Computed values

* Cu₂B₂SeS₃ in C2: MPB, on r2SCAN+rVV10 with the gap of HSE06 minimum center-to-center spacing of two waveguides at a wavelength of 1550 nm 1374 nm
* In4Te3S in P63mc, gap: G0W0, wavelength: 1550, height: 310: MPB, on r2SCAN+rVV10 with the gap of G₀W₀@r2SCAN minimum center-to-center spacing of two waveguides at a wavelength of 1550 nm 1163 nm
* Zn₈TeS₇ in F-43m: MPB, on r2SCAN with the gap of HSE06 minimum center-to-center spacing of two waveguides at a wavelength of 1550 nm 1791 nm
* CuPt-ordered InGaP2 in R3m: MPB, on r2SCAN with the gap of HSE06 minimum center-to-center spacing of two waveguides at a wavelength of 1550 nm 1187 nm
* Hg₂Cd₂ZnTe₅ in I-4m2: MPB, on r2SCAN with the gap of HSE06 minimum center-to-center spacing of two waveguides at a wavelength of 1550 nm 1074 nm
* LaGaTe₂ in P2₁/m: MPB, on r2SCAN+rVV10 with the gap of HSE06 minimum center-to-center spacing of two waveguides at a wavelength of 1550 nm 875 nm
* CuGaSiSe4 in I-4: MPB, on r2SCAN with the gap of HSE06 minimum center-to-center spacing of two waveguides at a wavelength of 1550 nm 1485 nm
* HgZnSeS in R3m: MPB, on r2SCAN+rVV10 with the gap of HSE06 minimum center-to-center spacing of two waveguides at a wavelength of 1550 nm 1391 nm